Simulation summary

formula, space group, functional, E_f [eV/atom]
ordered Nb3Al0.5Ga0.5, Pm-3, r2SCAN, -0.24